Compound; Space group; Method; Result
W2MoSi5Ge; P1; PBE; mean separation ⟨d⟩ between germanium and its 10 closest neighbors 2.663 Å
monoclinic Ti2WSi5Ge; #5; r²SCAN; "mean separation ⟨d⟩ between germanium and its 10 closest neighbors 2.669 Å; mean separation ⟨d⟩ between silicon and its 10 closest neighbors 2.660 Å"
monoclinic Co6Ni2Si3Ge; #6; r²SCAN; "mean separation ⟨d⟩ between germanium and its 10 closest neighbors 2.436 Å; mean separation ⟨d⟩ between silicon and its 10 closest neighbors 2.404 Å"
monoclinic Ti2WSi3Ge3; #5; r²SCAN; "mean separation ⟨d⟩ between germanium and its 10 closest neighbors 2.699 Å; mean separation ⟨d⟩ between silicon and its 10 closest neighbors 2.697 Å"
W3Si2Ge4; Fmm2; PBE; mean separation ⟨d⟩ between germanium and its 10 closest neighbors 2.713 Å